Q: What does r²SCAN give for Ba2SrMg2 (Cmmm) (remark: elastically unstable)?
A: The 11 component of the elastic stiffness tensor in Voigt notation is 23.3 GPa, the 12 component of the elastic stiffness tensor in Voigt notation is 10.7 GPa, the 13 component of the elastic stiffness tensor in Voigt notation is 6.8 GPa, the 22 component of the elastic stiffness tensor in Voigt notation is 22.3 GPa, the 23 component of the elastic stiffness tensor in Voigt notation is 4.4 GPa and the 33 component of the elastic stiffness tensor in Voigt notation is 22.7 GPa.

Q: What does r²SCAN+rVV10 shifted to the HSE06 gap give for C9H6N2O5 (P-1)?
A: The refractive index for 589 nm light polarised at an angle of 45° to the b-axis is 1.49, the refractive index at 589 nm for light polarized at 37° to a is 1.99 and the refractive index n for 589 nm light polarised at 51° to the c axis is 2.31.

Q: What does r²SCAN give for BLa2MgPt6 (No. 166)?
A: The average interband ε₂ between 800 and 2500 nm is 28.

Q: What does r²SCAN give for Rh6ScTi (No. 123)?
A: The n(Sc 3d) per atom summed over filled states is 1.8, the occupied Sc 3d band centre relative to EF is -2.52 eV, the n(Ti 3d) per atom summed over filled states is 2.7, the occupied Ti 3d band centre relative to EF is -2.53 eV, the n(Rh 4d) per atom summed over filled states is 8.3 and the occupied Rh 4d band centre relative to EF is -2.71 eV.

Task: estimate the r²SCAN+rVV10 result for Bi6Se10Sn (No. 166).
Answer: 11 component of the elastic stiffness tensor in Voigt notation 85.8 GPa, 12 component of the elastic stiffness tensor in Voigt notation 24.7 GPa, 13 component of the elastic stiffness tensor in Voigt notation 20.9 GPa, 33 component of the elastic stiffness tensor in Voigt notation 38.3 GPa, 44 component of the elastic stiffness tensor in Voigt notation 20.5 GPa and 14 component of the elastic stiffness tensor in Voigt notation -10.4 GPa

Q: What does r²SCAN give for Nb3Ta2W2 (No. 12)?
A: The reflectivity at 450 nm is 53 %, the reflectivity at 550 nm is 54 %, the reflectivity at 633 nm is 56 % and the reflectivity at 650 nm is 56 %.

Task: estimate the r²SCAN+rVV10 result for Cl6Ge2KNa (No. 15).
Answer: energy above the ground-state hull 40 meV atom⁻¹, cohesive energy Ec 3.26 eV per atom and ρ 2.41 g/cc

Task: estimate the r²SCAN+rVV10 result for Bi3Sc4Se (No. 65).
Answer: DOS(EF) (with SOC) 0.37 per eV per atom

Q: What does r²SCAN+rVV10 give for Bi4PtRh (No. 14)?
A: The ΔEf is -0.2 eV per atom.

Task: estimate the r²SCAN+rVV10 result for F6HfHg3O2 (No. 166).
Answer: ΔEf -2.3 eV per atom

Q: What does r²SCAN+U shifted to the HSE06 gap give for F5Li5MnO (No. 187)?
A: The n(E ⊥ c) at 589 nm is 1.52 and the refractive index for 589 nm light polarised parallel to the c-axis is 1.45.

Q: What does r²SCAN+rVV10 shifted to the HSE06 gap give for C12H6N18ORb2 (C2/c)?
A: The refractive index n for 589 nm light polarised at 19° to the c axis is 1.63, the refractive index along the b axis at 589 nm is 1.69 and the refractive index at 589 nm for light polarized at 40° to a is 2.13.